Calculated properties

PBEsol on rescaled r2SCAN geometries predicts that a freestanding 1.18-nm-thick (111)-oriented thin film of ScAl3 in Pm-3m, #221 (5-atomic-layer slab, ordered F adsorption on the top side at a coverage of 3.5 × 10¹⁴ atoms/cm², conduction along [10-1] at 300 K) (remark: not checked against measurements) has a G_ball/W (ΔEF = -0.2 eV) of 5.50 G₀/nm, a G_ball/W (ΔEF = -0.1 eV) of 4.40 G₀/nm, a G_ball/W (ΔEF = +0.1 eV) of 4.26 G₀/nm and a G_ball/W (ΔEF = +0.2 eV) of 4.65 G₀/nm.
ωB97M-V//PBE0-D3(BJ) predicts that the gas-phase reaction Ti(NMe2)3(Me-amd) → Ti(NMe2)3 + Me-amd (Me-amd: N,N'-dimethylacetamidinato) (remark: not checked against measurements; unsure, as CCSD(T) disagrees) has a bond strength as the dissociation enthalpy at T = 298 K of 363.2 kJ/mol, a ΔrG (298 K, 1 bar) of 304 kJ/mol, a ΔrG (500 K, 1 bar) of 263 kJ/mol and a ΔrG (700 K, 1 bar) of 221 kJ/mol.
ωB97M-V/SMD//B3LYP-D4 with 12 explicit outer waters plus a DLPNO-CCSD(T) correction found without them gives the aqueous half-reaction [Pd(OH)6]²⁻ + 2 H⁺ + 2 e⁻ ⇌ [Pd(OH)4]²⁻ + 2 H2O (remark: the method's mean absolute error on like measurements is 0.09 V) a standard potential E° vs. SHE of 1.32 V.
r²SCAN predicts that two CsCl-type NiAl(110) electrodes joined by 6.9 Cl atoms per nm² (lower layer first, close-packed rows parallel) (remark: this method missed its lab check; an idealized interface; a small or negative work is unsure) has a W_sep,min of 0.07 J/m^2.
r2SCAN+rVV10 predicts that a 2-atom Ru cluster on monolayer 1T-PtSe2 (remark: this method missed its lab check; reactions weren't searched for, so a lower one may exist) has a ΔE (surface-bond-breaking vs lowest-energy intact configuration) of -1.62 eV.
RPBE//rev-vdW-DF2 gives the reaction SiF* + H* → HF* + Si* on Si-terminated tetragonal MoSi2(112) (remark: not checked against measurements; the surface itself rearranges) a ΔEr (each adsorbed species calculated separately) of 1.27 eV.
ωB97M-V//ωB97X-D3(BJ) gives the reaction CrO2Cl(NH2)(g) + e⁻ → CrOCl(NH2)(g) + O⁻(g) (remark: not checked against measurements; unsure, as CCSD(T) disagrees; the double hybrid and the other functionals disagree) a thermochemical threshold at 0 K of 2.44 eV.
HSE06-D3//r2SCAN+rVV10 predicts that Si2H6 on Si(100)-(2×1) with each dimer atom capped by a single Cl (undissociated, 0.85 molecules/nm²) (remark: not checked against measurements; at best metastable, as a reacted form is lower in r2SCAN+rVV10) has an adsorption energy, defined as E(adsorbate/surface) − E(surface) − E(free adsorbate) of -0.30 eV.
a collision-limit estimate on r2SCAN-D4//PBE0-D3(BJ) gives the gas-phase reaction [ZnMe(OAc)]2 → 2 ZnMe(OAc) (remark: not checked against measurements) an upper limit of log10 k∞ (k∞ in s⁻¹) at 200 °C of 8.5, an upper limit of log10 k∞ (k∞ in s⁻¹) at 300 °C of 10.3 and an upper limit of log10 k∞ (k∞ in s⁻¹) at 400 °C of 11.6.
HSE predicts that single hydrogen atom at an oxygen vacancy site in amorphous In-Ga-Zn oxide, cation ratio In:Ga:Zn = 1:3:2 (local coordination 3 Ga, mean of 3 sites) (remark: a learned potential made the glass; not checked against measurements; the RPA puts such levels lower in energy; some of its traps are shallow in r2SCAN, and may ionise in a larger cell) has a (-1/+1) defect level below the bottom of the conduction band of -0.11 eV and an EC − ε(+1/-1) after any downhill hop in each charge state of -0.26 eV.
r²SCAN predicts that C in Fd-3m (in shear on (110) along [1-10], other stresses relaxed) has a lowest phonon frequency at 35% shear strain (small-supercell wavevectors, translational modes excluded, negative if imaginary) of 14.26 THz.
r²SCAN gives fcc Rh Σ5 (210)[001] symmetric tilt grain boundary with Cl segregant (substituted for Rh, areal solute concentration 1.24 atoms/nm²) a nearest-neighbour Cl–Rh spacing (minimum) of 2.26 Å, a QTAIM (Bader) atomic charge of the Cl solute of -0.41 e and a Δδn (normal expansion, relative to clean GB) of 0.01 Å.
LAK on r2SCAN geometries gives an O atom (bonded to 3 In and 1 Ga; 2.83 Å from the defect) at an O vacancy holding one H (charge -1; as H on metal; the missing O was bonded to 4 In; nearest metals In at 1.9 Å, In at 2.4 Å, In at 2.7 Å, In at 2.9 Å and In at 3.5 Å) in amorphous In-Ga-Zn oxide (In:Ga:Zn = 2:1:1) (remark: such values missed their lab check; a learned potential made the glass; it may ionize in a larger cell; metals trap two of the electrons, and in HSE06 such forms are almost never as stable as charge +1) an oxygen-17 quadrupolar coupling C_Q of 2.36 MHz.
HSE06 + transition-state theory with a kT/h prefactor gives a regular O site near the a-Al2O3/bixbyite In2O3(001) interface (1.2 Å into the amorphous Al2O3 from interface 1, total charge +1, reaction: O-H → H on another O, sought towards the channel's middle) (remark: one path at one site in one model; not checked against measurements) a log10 of the forward rate constant (s⁻¹) from the ZPE-corrected barrier at 125 °C of -2.1 and a log10 of the forward rate constant (s⁻¹) from the ZPE-corrected barrier at 400 °C of 4.3.
harmonic transition-state theory on r2SCAN+rVV10//rev-vdW-DF2 predicts that the reaction CH3NH* → CH2NH* + H* on Al-terminated RuAl(100) (remark: the same calculation in rev-vdW-DF2 missed its lab check on barriers) has a log10 k_fwd (s⁻¹) at 200 °C of -1.0, a log10 k_fwd (s⁻¹) at 300 °C of 1.4, a log10 k_fwd (s⁻¹) at 400 °C of 3.2 and a log10 of the backward rate constant in site⁻¹ s⁻¹ at 300 °C and unit coverages of 8.2.
DD-PBE0 on HSE06 geometries predicts that a native carbon interstitial in beta-SiC (3C polytype, charge 0, spin 1, about D2d symmetry, nucleus: Si with 4 C at 1.88 to 1.90 Å, 3.46 Å from the atom with the most spin, mean of 8 alike) (remark: the isotropic part lacks core polarization) has an isotropic ²⁹Si hyperfine parameter A_iso of -1.58 MHz and a ²⁹Si dipolar hyperfine coupling T (A∥ = a_iso + 2T) of -0.31 MHz.
B2GP-PLYP-D3(BJ)//ωB97X-D3(BJ) predicts that the gas-phase dissociative ionization e⁻ + B(CF3)Cl2 → B(CF3)Cl⁺ + Cl + 2 e⁻ (remark: not checked against measurements) has a thermochemical threshold at 0 K of 13.32 eV.
a collision-limit estimate on ωB97M(2)//PBE0-D3(BJ) gives the gas-phase reaction YCp3(NHMe2) → YCp3 + HNMe2 (remark: not checked against measurements) an upper limit of log10 k∞ (k∞ in s⁻¹) at 200 °C of 9.9, an upper limit of log10 k∞ (k∞ in s⁻¹) at 300 °C of 11.4 and an upper limit of log10 k∞ (k∞ in s⁻¹) at 400 °C of 12.3.
r²SCAN gives a Zn atom (neighbours O at 1.86, 2.06 and 2.08 Å; H at 1.59 Å; nearest metal In at 2.96 Å; 1.59 Å from the defect) at interstitial H (charge -1; as H on metal; nearest metals Zn at 1.6 Å, Zn at 1.7 Å, In at 3.3 Å, Zn at 3.4 Å and Zn at 3.4 Å) in reduced-density amorphous InGaZnO4 (ρ = 5.24 g cm⁻³) (remark: such values missed their lab check; a learned potential made the glass; usually not the lowest form at this charge; the sign means little, as η is near 1) a ⁶⁷Zn NQCC (C_Q) of 25.4 MHz and an asymmetry parameter of the nuclear quadrupole interaction of 0.96.
ωB97X-D3(BJ) gives gaseous SiBr(OMe)2 (name: bromodimethoxosilicon) a R_Si–Br of 2.250 Å, a distance between the central Si atom and a coordinating O atom of 1.628 Å, a θ(Br–Si–O) of 110 ° and an O–Si–O interatomic angle of 105 °.
r²SCAN gives an O atom (bonded to 3 Zn; 3.25 Å from the defect) at an O vacancy holding two H (charge 0; as two H on metals; the missing O was bonded to 4 Zn; nearest metals Zn at 1.7 Å, Zn at 1.8 Å, Zn at 2.8 Å, Zn at 2.9 Å and Zn at 3.7 Å) in Ga-Zn-O in the amorphous phase (Ga:Zn at. ratio 1:5) (remark: such values missed their lab check; a learned potential made the glass) an oxygen-17 quadrupolar coupling C_Q of 4.61 MHz and an asymmetry parameter of the nuclear quadrupole interaction of 0.69.
r2SCAN+rVV10 gives a free-standing (100) film of 6 cation layers cut from polar orthorhombic (Pca21) HfO2 (polar axis c, with 2 × (O replaced by 2 F) on each face per 25 Å² cell) (remark: not checked against measurements) an average nearest-neighbour bond length in cation plane 1 counted inwards from the surface (mean of upper and lower faces) of 2.080 Å, an average nearest-neighbour bond length in cation plane 2 counted inwards from the surface (mean of upper and lower faces) of 2.134 Å and an average nearest-neighbour bond length in cation plane 3 counted inwards from the surface (mean of upper and lower faces) of 2.132 Å.
r2SCAN-D4//ωB97X-D3(BJ) predicts that the gas-phase dissociative ionization e⁻ + Ru(C6H6)(cod) → Ru(C6H6)⁺ + cod + 2 e⁻ (cod: 1,5-cyclooctadiene) (remark: not checked against measurements) has a thermochemical threshold at 0 K of 10.16 eV.
r2SCAN molecular dynamics gives one impact of a neutral 15 eV He atom on adsorbate-free W(100) (incident along the normal, on a line that passes 1.16 Å from W at the top and 1.63 Å from W at the top, slab at 0 K, at the moment of the greatest force on the projectile) (remark: one trajectory, not a mean) a force acting on the projectile of 24.6 eV/Å, a projectile–nearest W distance of 1.23 Å, an instantaneous penetration depth of the projectile from the topmost host atom (negative above it) of 0.57 Å and a kinetic energy (KE) of the impinging particle of 0.92 eV.
PBEsol on r2SCAN geometries predicts that a lithium-for-silicon substitution in TiSi2 in Fddd, #70 (chemical-potential range limited by precipitation of the pure elements or by vacancies forming spontaneously, without other compounds as competing phases) (remark: not checked against measurements) has an E_sol(Li), Ti-rich, μ_Li = E_bulk(Li) of 0.83 eV and an E_sol(Li), Si-rich, μ_Li = E_bulk(Li) of 1.84 eV.
ωB97M-V//ωB97X-D3(BJ) gives the gas-phase dissociation Nb(NtBu)F2⁻ → Nb(NtBu)F + F⁻ (remark: not checked against measurements) a D(0 K) of 4.40 eV.
RPBE ΔSCF on r2SCAN+rVV10 geometries gives a C atom (bonded to 3 H and C; one of 2 alike) of intact adsorbed ZnEt2 on half-monolayer (2×1) phase of O in triply coordinated sites on Mo(110) (0.89 nm⁻² coverage) (remark: its lab check passed, but had no case like this; at best metastable, as a reacted form is lower) a C 1s binding energy (referenced to the Fermi level, calibrated to one measured line) of 283.90 eV.
r2SCAN+rVV10//rev-vdW-DF2 gives BH2OC(CH3)(CHC(CH3)(O))* on Ni(111) (remark: the same calculation in rev-vdW-DF2 missed its lab check on binding energies) a Gibbs adsorption energy within the harmonic approximation at 200 °C and 10 Pa of -0.69 eV, a Gibbs adsorption energy within the harmonic approximation at 300 °C and 10 Pa of -0.39 eV and a Gibbs adsorption energy within the harmonic approximation at 400 °C and 10 Pa of -0.08 eV.
RPBE//rev-vdW-DF2 gives the reaction Ru(acac)2(CO)2* → Ru(CH3C(O)CHC(CH2)O)(acac)(CO)2* + H* on Ru(10-15) (acac: acetylacetonate) (remark: the reactant is unbound in this method, so this means little) an activation energy from the adsorbed reactant of 0.51 eV.
HSE gives the vacancy-vacancy pair (V_{O}–V_{Si}) in α-quartz SiO2 in P3_221, #154 (net magnetization 0 μB (q = +2), 1 μB (q = +1), metastable geometry for q = +2) (remark: a lower electronic state was found; it has rearranged away from the named sites; one charge is never the lowest (negative U); an unsure charge correction; one vibration describes it poorly; from an extrapolated curve; such values missed their lab check) a Huang-Rhys parameter for charge state +2, from the relaxed geometry of charge state +1 of 83.
scalar-relativistic MP2 predicts that an isolated pair of neutral H and Ir atoms (lowest electronic state found, spin-unrestricted) (remark: unlike r2SCAN's) has a difference between the numbers of majority- and minority-spin electrons at 0.6 Å of 2, a difference between the numbers of majority- and minority-spin electrons at 0.7 Å of 2 and a difference between the numbers of majority- and minority-spin electrons at 0.8 Å of 2.
r²SCAN gives interstitial H in amorphous In-Ga-Zn oxide (In:Ga:Zn = 4:2:3) (168-atom sample no. 3, Fermi level at the conduction band minimum, against ½H2) (remark: a learned potential made the glass; not checked against measurements) a site-minimum formation energy, charge +1 of -1.51 eV and a formation energy E_f at the most favorable site for charge -1, with the -1 state restricted to the hydride of 0.05 eV.